r²SCAN predicts that orthorhombic Ba2PbF6 (barium lead fluoride) in Immm has an effective mass of electrons of 0.93 m_0. r²SCAN+D4 gives orthorhombic Ca3BaSbTe2Cl in Immm (remark: doubtful) an effective mass of electrons of 0.41 m_0. r²SCAN gives monoclinic Sr5BaO6 (strontium barium oxide) in C2/m (remark: doubtful) an effective mass of electrons of 0.52 m_0. r²SCAN gives tetragonal ZnHfN2 (zinc hafnium nitride) in I41/amd an effective mass of electrons of 0.39 m_0. AM05 predicts that orthorhombic AgLuOS in Cmme has an effective mass of electrons of 0.82 m_0. HSE predicts that LiScTe2 in P-3m1 has an effective mass of electrons of 0.53 m_0. r²SCAN predicts that tetragonal Li2KSbS4 in I-42m has an effective mass of electrons of 0.71 m_0. HSE predicts that anti-Ruddlesden-Popper Sr4Sb2O has an effective mass of electrons of 0.23 m_0. rVV10 predicts that Pb3Bi2Se6 in R-3m has an effective mass of electrons of 0.14 m_0. SCAN gives MgSnTe2 in P3m1 (remark: doubtful) an effective mass of electrons of 0.44 m_0. HSE gives rhombohedral HgCd6Se3Te4 in R3m an effective mass of electrons of 0.08 m_0. r²SCAN+rVV10 gives tetragonal HfAgBaNaSe4 in I-4 an effective mass of electrons of 1.19 m_0. BEEF-vdW predicts that rhombohedral Mg2GeZn2O5 in R3m has an effective mass of electrons of 0.34 m_0. r²SCAN gives monoclinic ordered MgTe0.75S0.25 in Cm an effective mass of electrons of 0.29 m_0. GGA-PBEsol gives orthorhombic Zr3Pd4Bi3As (zirconium palladium bismuth arsenide) in I222 an effective mass of electrons of 0.24 m_0. r²SCAN+rVV10 predicts that monoclinic Na2LaScTe4 (sodium lanthanum scandium telluride) in P2/m (remark: doubtful) has an effective mass of electrons of 0.60 m_0. AM05 gives rhombohedral SnZrCl6 (tin zirconium chloride) in R-3 an effective mass of electrons of 0.62 m_0. GGA-PBEsol gives tetragonal Ga2BP3 in I-4m2 an effective mass of electrons of 0.33 m_0. GGA-PBEsol predicts that monoclinic Au2KCs3AsP in Pm has an effective mass of electrons of 0.39 m_0. AK13 gives monoclinic SbScS2Te in Cm an effective mass of electrons of 1.16 m_0. r²SCAN predicts that trigonal Ti2HfGeC4 in P3m1 has an effective mass of electrons of 0.53 m_0. r²SCAN+rVV10 gives trigonal ZrTiSnS6 (zirconium titanium tin sulfide) in P3m1 (remark: doubtful) an effective mass of electrons of 0.95 m_0. HSE gives tetragonal AlIn4PAs4 in I-4m2 an effective mass of electrons of 0.06 m_0. r²SCAN predicts that monoclinic SrNbF7 (strontium niobium fluoride) in P21/m (remark: doubtful) has an effective mass of electrons of 9.09 m_0.